1. LuTe (#194), (11-20) facet, 10.0 Å film: DFT (PBE) theoretical bandgap 0.0 eV
2. PtNi2Al3 (#65), (100) facet, 4.1 Å film: rev-vdW-DF2 theoretical bandgap 0.0 eV
3. YLuO3 (#194): HSE06@PBE theoretical bandgap 5.1 eV
4. Ba2LaRuO6 (#148): optB88-vdW theoretical bandgap 0.2 eV